Computed values

When the band of the antisymmetric Ga-C stretch of CH3 bonded to Ga (2 modes per cell) at the reacting site after the step Hf-O-H* + GaMe3 → Hf-O-GaMe2* + CH4 (earlier: HfCl4 binds at O-H and loses Cl as HCl, then H2O replaces the grafted group's Cl with OH, releasing HCl (three times)) on α-cristobalite SiO2(101) with 4.9 single silanols per nm² (1.6 nm² cell) is calculated with DFT-PBEsol (remark: the product may have lower forms), the mean length of the stretching bonds is 1.945 Å.